monoclinic hafnium(IV) oxide, Li–Al defect pair (Liᵢ–Al_Hf), charge +1, spin 1/2, about C1 symmetry, nucleus: Hf with 7 O at 2.06 to 2.21 Å, 3.19 Å from the atom with the most spin by HSE06 (remark: the isotropic part lacks core polarization) → ¹⁷⁷Hf Fermi contact hyperfine interaction -8.26 MHz, ¹⁷⁷Hf anisotropic hyperfine parameter b (A∥ = a + 2b) -0.40 MHz